calcite-type GaBO3 by hybrid DFT (HSE06) → largest principal value of the lattice thermal conductivity tensor at room temperature (HSE06, phonon BTE) 15.87 W/mK